We ran HSE06+BSE on HfSiO4 (space group I41/amd) (+1.5% shear strain between [110] and [001]) and found that its Eb^exc of the direct-exciton ground state is 0.989 eV, its E_opt (first bright exciton) is 6.183 eV and its refractive index at 589 nm including excitonic effects is 2.025.
We ran optB88-vdW on Ru4CuAl5 (space group P4/mmm) (remark: doubtful: it includes the strain energy of another functional's geometry) and found that its enthalpy of formation is -0.6 eV/atom.